DFT results

Q: What does r2SCAN give for an In atom (bonded to 6 O; to 5 O without the defect; 3.13 Å from the defect) at interstitial H (charge -1; as a hydroxyl; nearest metals Ga at 2.5 Å, In at 2.6 Å, In at 2.8 Å, In at 2.8 Å and In at 3.1 Å) in low-density amorphous InGaZnO4 (5.24 g/cm³) (remark: not checked against measurements; a learned potential made the glass; metals trap two of the electrons, and in HSE06 such forms are almost never as stable as charge +1; without the cell's charged background, about 0.2 eV higher per unit of positive charge; with the core hole its sign may differ)?
A: The In 1s binding energy shift without final-state effects, relative to the In average in the defect-free film is 0.34 eV and the initial-state ΔBE(In 1s) vs. the same atom without the defect is 0.03 eV.